Simulation summary

crystal, symmetry, functional, transverse acoustic velocity vT in polycrystalline form [km/s], Debye temperature from elastic constants [K]
PtMn3C, "P-4m2, #115", r²SCAN, 3.031, 431.1
Cu3WTi4, "P4/mmm, #123", r²SCAN, 2.621, 356.5
Na2Ag2ThS4, C2/m, GGA-PBEsol, 1.796, 212.8
SrAlSiP3, P21, GGA-PBEsol, 2.866, 336.8
AgHgPSe4, Pc, GGA-PBEsol, 1.600, 184.3
Sc2N, "I4_1/amd, #141", GGA-PBEsol, 4.630, 611.8
Au2K2RbCsSb2, "Pm, #6", GGA-PBEsol, 1.105, 111.9
AlGa6N7, "I-4m2, #119", GGA-PBEsol, 4.326, 639.2
InB4PAs4, "I-4, #82", GGA-PBEsol, 4.145, 548.8
Sn3Ge2SiN8, "R3m, #160", GGA-PBEsol, 4.525, 666.3
Cs2InGaSe4, C2, PET-MAD-S 1.6 (machine-learned potential), 1.299, 129.8
Be4AgLiNa2Sb4, "C2/m, #12", GGA-PBEsol, 2.152, 262.9